First-principles data

* ordered GaP0.75Sb0.25 [Amm2], substitutional As impurity at the Sb site, substitution level 1/4: HSE06 (remark: doubtful: it includes the strain energy of another functional's geometry) substitution energy E_sub -0.9 eV
* W3Se2Te4 [P3m1], substitutional Sb impurity at the Se site (site 2 of 2), substitution level 1/8: rVV10 substitution energy E_sub 1.7 eV
* Sr2Au3CuGa4 [C222], substitutional Sn impurity at the Ga site (site 1 of 3), substitution level 1/12: r2SCAN substitution energy E_sub 0.2 eV
* LaPd2Al3 [P6/mmm], In substituting for Pd, 1 in 12: r2SCAN substitution energy E_sub 1.6 eV
* Sr5Al5Sn [P-6m2], substitutional Pb impurity at the Al site (3-fold site), substitution level 1/20: r2SCAN substitution energy E_sub -0.5 eV
* Rb2LiAs [Cmcm], substitutional Mn impurity at the Li site, substitution level 1/8: HSE06 (remark: doubtful: it includes the strain energy of another functional's geometry) substitution energy E_sub 0.7 eV
* TaWV2S8 [Pmm2], Sb substituting for V (site 1 of 2), 1 in 4: LDA (remark: doubtful: it includes the strain energy of another functional's geometry) substitution energy E_sub 4.7 eV
* AuSb3Se3 [P21/m], Bi substituting for Sb (next to 2 Au and 3 Se), 1 in 12: r2SCAN substitution energy E_sub -0.1 eV
* Sc5Al3N8 [P2/m], P substituting for N (site 2 of 4), 1 in 16: SOGGA (remark: doubtful: it includes the strain energy of another functional's geometry) substitution energy E_sub 4.5 eV
* A15 Ta3Sn, substitutional Ca impurity at the Sn site, substitution level 1/8: PET-OMAD-S (machine-learned potential) (remark: doubtful) substitution energy E_sub 3.5 eV
* L12 Fe3Ge, substitutional Mg impurity at the Fe site, substitution level 1/24: MACE-MPA-0 (machine-learned potential) substitution energy E_sub 0.6 eV
* ordered Sr0.5Ca0.5Si2 [P-3m1], substitutional Cd impurity at the Ca site, substitution level 1/4: WC (remark: doubtful: it includes the strain energy of another functional's geometry) substitution energy E_sub 2.4 eV
* Sr2RuAlO6 [Fm-3m], substitutional La impurity at the Sr site, substitution level 1/8: r2SCAN (remark: not the ground state) substitution energy E_sub -2.3 eV
* Mg3Nb6O11 [P-3m1], Zr substituting for Nb, 1 in 12: SevenNet-l3i5+D3(BJ) (machine-learned potential) substitution energy E_sub -1.3 eV
* TiCo2Al5 [I4/mmm], substitutional Ni impurity at the Co site, substitution level 1/8: LDA (remark: doubtful: it includes the strain energy of another functional's geometry) substitution energy E_sub -0.1 eV
* CdI2-type titanium ditelluride, substitutional Au impurity at the Ti site, substitution level 1/9: vdW-DF3-opt1 substitution energy E_sub 2.9 eV
* magnesium orthosilicate (Mg2SiO4) [P-3m1], substitutional Ga impurity at the Si site, substitution level 1/6: WC (remark: doubtful: it includes the strain energy of another functional's geometry) substitution energy E_sub 5.4 eV
* Hg2Ge2P3As [C2], substitutional S impurity at the P site (site 2 of 2), substitution level 1/12: r2SCAN (remark: doubtful) substitution energy E_sub 0.1 eV
* Rb2GeCl4Br2 [I4/mmm], substitutional Se impurity at the Cl site, substitution level 1/16: r2SCAN substitution energy E_sub 2.5 eV
* D024 TiPt3 [P63/mmc], Si substituting for Pt (site 2 of 2), 1 in 24: PBEsol substitution energy E_sub 0.5 eV
* ScPt2Ag [I4/mmm], substitutional Cu impurity at the Ag site, substitution level 1/8: PBEsol substitution energy E_sub -0.2 eV
* Sc5Si3 [P63/mcm], substitutional Bi impurity at the Si site, substitution level 1/12: PBEsol substitution energy E_sub 0.5 eV
* Ta2Ru [P-3m1], substitutional Hf impurity at the Ta site (next to 5 Ru and 3 Ta), substitution level 1/24: r2SCAN+SOC (remark: doubtful: it includes the strain energy of another functional's geometry) substitution energy E_sub -0.2 eV
* YCoSi [P4/nmm], substitutional Ti impurity at the Y site, substitution level 1/8: LDA (remark: doubtful: it includes the strain energy of another functional's geometry) substitution energy E_sub 0.5 eV